DFT results

## Sc2CO (R-3m, No. 166), +0.8% biaxial strain in the (0001) plane
r²SCAN results
remark: doubtful: the gap is so narrow that the bands may be crossed or inverted
calculated minimum vertical band gap: 0.567 eV

## Na2AlBZrO6 (R3m, No. 160)
GGA-PBE results
lowest Γ-point phonon frequency excluding acoustic modes (imaginary reported as negative): -182.7 cm^-1
one-third of the trace of the high-frequency dielectric tensor: 3.237
static refractive index n(0) averaged over directions: 1.799
birefringence Δn (ne − no): -0.112

## ordered CdS0.6Se0.4 (I-4m2, No. 119)
LDA results
formation energy per atom: -0.6 eV/atom

## MoWC (Pnc2, No. 30), +3% uniaxial strain along [100]
RPBE results
average DOS within approximately ±0.4 eV of the Fermi level: 0.531 states/eV per atom

## NbNiSi (F-43m), at 1.5 GPa
LDA results
a: 5.554 angstrom
density: 6.966 g/cc
avg. NN distance rNN: 2.405 angstrom
minimum first-shell distance around Nb: 2.405 angstrom
longest center-to-vertex distance in the Nb coordination polyhedron: 2.405 angstrom
ΔV/V0: -0.741 %

## ordered Cd0.75Zn0.25O (P1, No. 1)
GGA-PBE results
remark: doubtful: the cells may differ in a second way, such as a distortion that only some of them made, so their differences needn't come from the stated change
formation energy per atom: -1.0 eV/atom

## ordered W0.8Mo0.2N (Amm2, No. 38), +2% uniaxial strain along [010]
GGA-PBE results
longest center-to-vertex distance in the Mo coordination polyhedron: 2.233 angstrom
avg. transverse strain εT: -0.457 %

## K2Co6O7 (Pnnm)
PBE+U results
magnetic moment per atom: 0.0 μ_B/atom

## InGa3Se2S2 (P3m1), +1% uniaxial strain along [11-20]
LDA results
calculated bandgap: 0.5 eV

## Cu6SeS5 (P3m1, No. 156), +4.5% shear strain between [0001] and [1-100]
WC results
average DOS within approximately ±0.4 eV of the Fermi level: 0.320 states/eV per atom

## CuPtCo (I4mm, No. 107), on the lattice of CoNiCu
GGA-PBE results
Drude ħω_p (c-axis component): 5.834 eV
direction-averaged ρλ: 6.861 10⁻¹⁶ Ω m²
(ρλ)_ab: 6.164 10⁻¹⁶ Ω m²
ρ0λ along c: 8.867 10⁻¹⁶ Ω m²

## MoW2Ta (P2/m, No. 10), +1.5% biaxial strain in the (001) plane
GGA-PBE results
calculated bandgap: 0.0 eV